{"compound": "LaYAgAl", "space_group": "F-43m", "system": "neutral La vacancy, 32-atom cell", "method": "optB88-vdW", "density of states within about 0.4 eV of the Fermi level [states/eV per atom]": 0.926}
{"compound": "α-Sr2VO4", "system": "cerium incorporated on the strontium sublattice, 1 of 10 replaced", "method": "r2SCAN", "density of states within about 0.4 eV of the Fermi level [states/eV per atom]": 0.273, "spin polarisation near the Fermi level [%]": 96.43, "net spin moment of the cell [μB]": 7, "largest spin moment on one atom [μB]": 1.322}
{"compound": "Y4GeBiTe2", "space_group": "P2/m", "method": "HSE06", "density of states within about 0.4 eV of the Fermi level [states/eV per atom]": 0.255, "shear modulus (Hill average) [GPa]": 39.54, "Young's modulus (Hill average) [GPa]": 97.99, "Poisson's ratio (Hill average)": 0.239, "longitudinal speed of sound in a polycrystal [km/s]": 4.243, "transverse speed of sound in a polycrystal [km/s]": 2.484}
{"compound": "ZrNi4Ga", "space_group": "F-43m", "system": "neutral zirconium-on-nickel antisite, 24-atom supercell", "method": "AM05", "density of states within about 0.4 eV of the Fermi level [states/eV per atom]": 0.717}